Calculated properties

Formula; Space group; Case; Method; Remark; Result
reaction CH3CH2OH* → CH3CHOH* + H* on Ru(0001) precovered with 2.9 TMM per nm²; -; 1.02 nm² cell, tmm: trimethylenemethane; rev-vdW-DF2; "this method missed its lab check on clean surfaces' barriers; it binds differently on the clean surface"; E_TS(covered) − E_TS(clean), both relative to the gas phase 1.20 eV
reaction Cu(CH3N(CH3)CH2C(CH3)O)(dmap)* → Cu(dmap)* + CH3N(CH3)CH2C(CH3)O* on Al/Cu-terminated η2-CuAl(001) (axes b < c < a); -; dmap: 1-dimethylamino-2-propoxide; harmonic transition-state theory on RPBE//rev-vdW-DF2; the saddle has no imaginary mode on a rigid slab; "decadic logarithm of the forward rate coefficient in s⁻¹ at 200 °C 5.2; decadic logarithm of the forward rate coefficient in s⁻¹ at 300 °C 6.6; decadic logarithm of the forward rate coefficient in s⁻¹ at 400 °C 7.5; log10 of the reverse rate constant in s⁻¹ at 300 °C, per site at unit coverages -6.8"
o-hafnium dioxide; Pca2_1; In_Hf center, charge -2, spin 1/2, about C1 symmetry, nucleus: Hf with 7 O at 2.03 to 2.29 Å, 3.67 Å from the atom with the most spin; HSE06; "this charge is never the stable one; the electron may be partly the host's own; the isotropic part lacks core polarization"; "smallest-magnitude principal value of the ¹⁷⁷Hf hyperfine tensor 6.30 MHz; intermediate-magnitude principal value of the ¹⁷⁷Hf hyperfine tensor 6.94 MHz; hafnium-177 hyperfine interaction tensor eigenvalue farthest from zero 7.55 MHz"
wurtzite beryllia; -; V_Be center, net spin moment: 3 μB for charge +1, 2 μB for charge 0; r2SCAN; such values missed their lab check; emission FWHM at 0 K for electron capture in charge state +1 0.65 eV